Computed values

PdO2F2 (P-1, triclinic)
functional: HSE06+D3
calculated bandgap energy: 2.3 eV

Ba-Mg-Ni-Pt compound Ba2Mg4NiPt (Pm, monoclinic)
functional: DFT (PBEsol)
D(E) averaged from about 0.4 eV below to about 0.4 eV above E_F: 0.585 states/eV per atom

CrW3C2N2 (P3m1, trigonal)
functional: TASK
D(E) averaged from about 0.2 eV below to about 0.2 eV above E_F: 0.319 states/eV per atom

Mg-Ta-Ru-Ir compound MgTaRuIr (F-43m, cubic)
functional: DFT (r2SCAN)
Voigt–Reuss–Hill shear modulus: 131.3 GPa
isotropic Young's modulus in the Voigt–Reuss–Hill (VRH) scheme: 331.9 GPa
C11: 407.4 GPa
C12: 147.2 GPa
C44: 132.2 GPa
Hill-averaged Poisson ratio: 0.264